DFT results

With r2SCAN, we obtain for ThCoCu4 [Cmmm, No. 65] a calculated density of 10.10 g/cm³, a formation energy ΔE_cp relative to the most competing phases of 38 meV per atom, a cohesive energy of 4.46 eV atom⁻¹ and a DOS at the Fermi level of 0.53 per eV per atom.